Simulation summary

formula & symmetry & system & method & remark & heat of formation [eV/atom] & measured \\
\hline
GeSb$_2$S$_2$Te$_2$ & #160 & sheet, 1 layer thick & rev-vdW-DF2 & doubtful: it includes the strain energy of another functional's geometry & -0.12 & - \\
BaSrO20 & P422 & - & PBE+D3(BJ) & - & -0.46 & - \\
TaS2 & R-3m & - & RPBE & doubtful: it includes the strain energy of another functional's geometry & -1.00 & TaS2 (phase not stated): formation enthalpy -354 kJ/mol (298.15 K) \\
SrTe2 & Pa-3 & - & DFT-PBE & - & -1.05 & - \\
alpha-Ga2O3 & R-3c & - & DFT-PBE & doubtful: it includes the strain energy of another functional's geometry & -1.86 & Ga2O3 (C2/m): formation enthalpy -1083.5 kJ/mol (298 K) \\
CoCu$_3$ & #221 & - & DFT-PBEsol & doubtful: it includes the strain energy of another functional's geometry & 0.21 & - \\
ScAg$_2$ & #139 & - & PET-OMAD-S (machine-learned potential) & - & -0.33 & - \\
GeSiC & C2/m & - & SevenNet-0 (machine-learned potential) & - & 0.40 & - \\